DFT results

According to MACE-MPA-0 (machine-learned potential), BaPbBO3Br (P3) (-1.2% biaxial strain in the (0001) plane) has a volume of 24.5 Å³ per atom. At the r2SCAN meta-GGA level, MgCdZnS3 (P1) shows a hole mass (harmonic mean over directions) of 0.505 m_e, a shear modulus (Hill average) of 23.22 GPa, a Young's modulus (Hill average) of 62.28 GPa, a Poisson's ratio (Hill average) of 0.341 and a longitudinal speed of sound in a polycrystal of 5.115 km/s. At the GGA-PBEsol level, ordered Sc<sub>0.5</sub>Al<sub>0.5</sub>N (P3m1, #156) (-1.5% uniaxial strain along [11-20]) shows an energy relative to the unstrained cell of 1.540 meV/atom and a uniaxial stress, positive in tension of -2.670 GPa. At the SCAN0 level, Al<sub>2</sub>GaIn<sub>3</sub>P<sub>6</sub> (P3m1, #156) shows a calculated smallest direct gap of 2.600 eV. According to r2SCAN meta-GGA, ordered Cd<sub>0.5</sub>Hg<sub>0.5</sub>O (P6<sub>3</sub>/mmc, #194) has a formation energy of -0.85 eV per atom. According to DFT-LDA, B<sub>4</sub>CoFe<sub>4</sub>Ni (C2/m, #12) has a magnetic moment of 0.72 μB per atom. At the r2SCAN meta-GGA level, AlNbO<sub>4</sub> (I-4m2, #119) (started as Imm2) shows an energy relative to the I-4m2 structure of 0.00 meV/atom. At the GGA-PBEsol level, Nb2PtAl3 (Cmmm) (-1% biaxial strain in the (001) plane) (remark: without LO-TO splitting) shows a highest zone-center phonon of 352 cm⁻¹. According to HSE06 hybrid DFT, Ba2AlGa3O8 (P1) has a shear modulus (Hill average) of 37.57 GPa, a Young's modulus (Hill average) of 97.23 GPa, a highest zone-centre vibration of the computed cell of 852.3 cm⁻¹, a Poisson's ratio (Hill average) of 0.294, a longitudinal speed of sound in a polycrystal of 5.163 km/s and a transverse speed of sound in a polycrystal of 2.790 km/s. According to HSE06 hybrid DFT, W4Mo (P-1) has a volume of 15.7 Å³ per atom. According to DD-r2SCANH, CaCsH<sub>6</sub>Ir (F-43m, #216) has a calculated band gap of 5.38 eV. According to GGA-PBEsol, AuPd<sub>2</sub>V (P4/mmm, #123) (remark: without LO-TO splitting) has a highest zone-center phonon of 277 cm⁻¹.